Calculated properties

r2SCAN gives an O atom (bonded to 2 Ga and 1 Zn; 2.44 Å from the defect) at an O vacancy holding one H (charge -1; as H on metal; the missing O was bonded to 2 In and 2 Zn; nearest metals In at 1.7 Å, Zn at 1.8 Å, In at 2.1 Å, Zn at 2.3 Å and Ga at 3.4 Å) in amorphous InGaZnO$_4$ with a low mass density of 5.24 g cm⁻³ (remark: not checked against measurements; a learned potential made the glass; it may ionize in a larger cell; metals trap two of the electrons, and in HSE06 such forms are almost never as stable as charge +1; without the cell's charged background, about 0.2 eV higher per unit of positive charge; with the core hole its sign may differ) an O 1s BE shift (initial state only) vs. mean O BE of the defect-free film of -0.05 eV and an O 1s binding energy shift without final-state effects, relative to the same atom in the absence of the defect of -0.08 eV.